First-principles data

tetragonal Sr2NdMn2O7 (I4/mmm, no. 139) | DFT-r2SCAN | compression modulus: 159 GPa
monoclinic Hg5Tl7 (C2/m, no. 12) | r2SCAN+rVV10 | V/N: 27.3 Å3/atom
rhombohedral InSbTe2 (R-3m, no. 166) | r2SCAN+rVV10 | elongation ratio of the Wulff shape: 1 | equilibrium crystal shape (ECS) flatness: 1.06 | fractional area of the dominant set of symmetry-equivalent faces on the Wulff polyhedron: 27 % | area-weighted mean surface energy from the Wulff construction: 0.379 J/m^2 | 5 nm particle formation energy: -0.108 eV/atom | ECS sphericity: 0.96
Zr21S8 (I4/m) | DFT-r2SCAN | V/N: 19.8 Å3/atom
Au2SbS2 (C2/m) | r2SCAN+rVV10 | total magnetic moment per atom: 0.00 μB per atom
monoclinic La7LuTa8O8N16 (Cm, no. 8), no spin | DFT-HSE06 | ΔEf: -2.03 eV/atom
orthorhombic Ba2Sn3Sb6 (Pnma, no. 62) | r2SCAN+rVV10 | compression modulus: 34 GPa
AgAsF6 (R-3) | G₀W₀@r2SCAN | computed fundamental band gap from G₀W₀: 6.49 eV
monoclinic RhPd15B8 (Cm, no. 8), dilute Rh dopant | DFT-r2SCAN | dopant solution energy: -0.62 eV | dopant solution energy at the solubility limit: 0.07 eV | impurity relaxation volume Ω_rel: -1.1 Å3 | vacancy–solute binding energy Eb: -0.28 eV
hexagonal Hf2CP (P63/mmc, no. 194) | DFT-r2SCAN | ΔEf: -1.24 eV/atom
trigonal BiGaTeO6(10-10) (P312, no. 149) | r2SCAN+rVV10 | E_surf: 1.11 J/m^2
beta-tantalum(301) (P42/mnm, no. 136) | DFT-PBEsol | E_surf: 2.88 J/m^2; vs experiment: Ta (bcc, Im-3m): mean surface energy = 2.9 J/m² (best value, extrapolated to 0 K)
monoclinic Na3Ca2SbS6(111) (C2/m, no. 12) | DFT-r2SCAN (remark: may be polar) | E_surf: 0.55 J/m^2
orthorhombic V3TcB4 (Imm2, no. 44) | DFT-r2SCAN | computed bandgap energy: 0.00 eV
cubic ScNi4Sn (F-43m, no. 216) | DFT-r2SCAN | total magnetic moment per atom: 0.00 μB per atom
ScPtGe (Pnma) | r2SCAN+rVV10 | mass density: 10.07 g cm⁻³ | decomposition energy ΔEd (compound minus competing phases): -87 meV per atom | E_coh per atom: 5.95 eV/atom | total density of states (TDOS) at EF: 0.36 per eV per atom